Computed values

Formula	Symmetry	System	Method	Remark	Atomic p spin population ρp (PAW sphere) [electrons]
alpha-Al2O3	-	(Cl_O–Si_Al) defect complex, charge -1, spin 1/2, about C1 symmetry, nucleus: O with 3 Al at 1.82 to 1.88 Å and 1 Si at 2.03 Å, 2.03 Å from the atom with the most spin	DFT-HSE06	-	0.034
monoclinic HfO2	#14	(S_O–S_O) defect complex, charge +1, spin 1/2, on the O site with 3 Hf at a mean 2.08 Å and the O site with 3 Hf at a mean 2.08 Å, about C1 symmetry, nucleus: O with 3 Hf at 2.08 to 2.12 Å, 2.6 Å from the atom with the most spin	DFT-HSE06	this charge is never the stable one	0.032
monoclinic ZrO2	-	(Cl_O–Y_Zr) defect complex, charge +1, spin 1/2, on the O site with 3 Zr at a mean 2.09 Å, about C1 symmetry, nucleus: O with 3 Zr at 2.21 to 2.30 Å and 1 Cl at 2.37 Å, with the most spin	DFT-HSE06	this charge is never the stable one	0.637
alpha-quartz SiO2	-	(Hf_Si–O_i) defect complex, charge +2, spin 1, about C1 symmetry, nucleus: O with 2 Si at 1.61 to 1.62 Å, 2.57 Å from the atom with the most spin	DFT-HSE06	-	0.012
monoclinic Ga2O3	-	(Be_Ga–In_Ga) defect complex, charge +1, spin 1, on the Ga site with 4 O at a mean 1.84 Å and the Ga site with 6 O at a mean 2.00 Å, about C1 symmetry, nucleus: O with 3 Ga at 1.87 to 2.00 Å, 4.55 Å from the atom with the most spin	DFT-HSE06	-	0.202
wurtzite AlN	#186	Fe_Al defect, charge 0, spin 5/2, about C3v symmetry, nucleus: N with 3 Al at 1.88 Å and 1 Fe at 1.97 Å, 1.97 Å from the atom with the most spin	DFT-HSE06	-	0.104
zincblende BN	-	Ni_B defect, charge 0, spin 3/2, about Td symmetry, nucleus: N with 3 B at 1.53 Å and 1 Ni at 1.79 Å, 1.79 Å from the atom with the most spin, mean of 4 alike	DFT-HSE06	-	0.161
antiferrodistortive TiSrO3	-	Ni_Ti defect, charge -1, spin 1/2, about C1 symmetry, nucleus: O with 1 Ti at 1.84 Å, 1 Ni at 2.05 Å and 4 Sr at 2.66 to 2.76 Å, 2.05 Å from the atom with the most spin, mean of 2 alike	DFT-HSE06	some of the distortion may be the host's own	0.057
HfZrO4	Pc	Sc on Hf's site next to Ta on Hf's site, polar orthorhombic phase, Hf and Zr in alternate (001) planes, charge +1, spin 1/2, about C1 symmetry, nucleus: O with 1 Hf at 2.02 Å, 1 Zr at 2.13 Å and 1 Sc at 2.15 Å, 2.68 Å from the atom with the most spin	DFT-HSE06	-	0.044
cubic Y2O3	#206	(Ca_Y–Ge_Y) defect complex, charge +1, spin 1/2, on the Y site with 6 O at a mean 2.28 Å and the Y site with 6 O at a mean 2.28 Å, about C1 symmetry, nucleus: O with 1 Ge at 1.81 Å and 3 Y at 2.46 to 2.68 Å, 2.76 Å from the atom with the most spin	DFT-HSE06	-	0.046
B1 MgO	-	Cu_Mg defect, charge 0, spin 1/2, about D4h symmetry, nucleus: O with 1 Cu at 2.03 Å and 5 Mg at 2.11 to 2.17 Å, 2.03 Å from the atom with the most spin, mean of 2 alike	DFT-HSE06	-	0.060
B4 zinc monoxide	-	substitutional technetium impurity at the zinc site, charge +1, spin 2, about Cs symmetry, nucleus: O with 3 Zn at 1.95 to 1.98 Å and 1 Tc at 2.19 Å, 2.19 Å from the atom with the most spin	DFT-HSE06	-	0.095
beta-Si3N4	P63/m	Cd on Si's site, charge 0, spin 1, about Cs symmetry, nucleus: N with 3 Si at 1.74 to 1.77 Å, 2.86 Å from the atom with the most spin, mean of 2 alike	DFT-HSE06	-	0.047
wurtzite GaN	-	(Be_Ga–V_N) defect complex, charge +1, spin 1/2, about C3v symmetry, nucleus: N with 4 Ga at 1.90 to 1.98 Å, 1.9 Å from the atom with the most spin, mean of 6 alike	DFT-HSE06	this charge is never the stable one	0.015
hafnon (HfSiO4)	-	(Si_Hf–Y_Hf) defect complex, charge -2, spin 1/2, about C1 symmetry, nucleus: O with 2 Si at 1.65 to 1.70 Å and 1 Y at 2.39 Å, 1.7 Å from the atom with the most spin	DFT-HSE06	-	0.031
hexagonal La2O3	-	Sb_La defect, charge +1, spin 1/2, about C3v symmetry, nucleus: O with 5 La at 2.44 to 2.82 Å, 3.21 Å from the atom with the most spin, mean of 3 alike	DFT-HSE06	this charge is never the stable one	0.020